DFT results

Within PBEsol, Cu substituting for Co (site 1 of 2) in Ti6Co7Al16 (Fm-3m) (1 in 7) is found to have a cell length a of 11.70 Å, a mean dopant-site bond length (CN = 8) of 2.459 Å and a relative variation of the volume per atom of 1.081 %.
Within HSE06, a Mo-for-Mg substitution (MoMg) in CaTi2O4-type Al2MgO4 (1-in-6 replacement) is found to have a cell length a of 2.795 Å, a b of 9.220 Å, a c-axis length of 9.441 Å, a mean dopant-site bond length (CN = 6) of 2.251 Å and a relative variation of the volume per atom of 2.389 %.